Compound	Symmetry	System	Method	Result
SnHgCu₂Se₂S₂	C2	oxygen interstitial defect	the study of a defect (r2SCAN, against HSE06's band edges)	energy of formation of the defect with the Fermi energy at the gap centre, in the growth limit that favours it 2.38 eV; midgap interstitial formation energy E_form relative to the elemental phase -0.15 eV
ZnN₆	C2	hydrogen interstitial defect	the study of a defect (r2SCAN, against HSE06's band edges)	energy of formation of the defect with the Fermi energy at the gap centre, in the growth limit that favours it 1.62 eV
PtRb₂As₂	Cmcm	hydrogen interstitial defect	the study of a defect (r2SCAN, against HSE06's band edges)	energy of formation of the defect with the Fermi energy at the gap centre, in the growth limit that favours it 1.09 eV
HfAg₂TeO₆	R3	lutetium atom occupying a hafnium lattice site	the study of a defect (r2SCAN, against HSE06's band edges, with one trapped carrier's self-interaction removed)	energy of formation of the defect with the Fermi energy at the gap centre, in the growth limit that favours it 1.16 eV
hexagonal CdSe	-	copper interstitial defect	the study of a defect (r2SCAN, against HSE06's band edges)	energy of formation of the defect with the Fermi energy at the gap centre, in the growth limit that favours it 0.63 eV; midgap interstitial formation energy E_form relative to the elemental phase 0.63 eV
cubic W₂ZrO₈	P2₁3	antimony atom occupying a zirconium lattice site	the study of a defect (r2SCAN, against HSE06's band edges)	energy of formation of the defect with the Fermi energy at the gap centre, in the growth limit that favours it 0.17 eV
Ga7Te10	R32	interstitial Zn	the study of a defect (r2SCAN+rVV10, against HSE06's band edges)	energy of formation of the defect with the Fermi energy at the gap centre, in the growth limit that favours it 1.54 eV; midgap interstitial formation energy E_form relative to the elemental phase 0.59 eV
Bi₂O₂Te	I4/mmm	magnesium atom occupying a bismuth lattice site	the study of a defect (r2SCAN, against HSE06's band edges)	energy of formation of the defect with the Fermi energy at the gap centre, in the growth limit that favours it 1.03 eV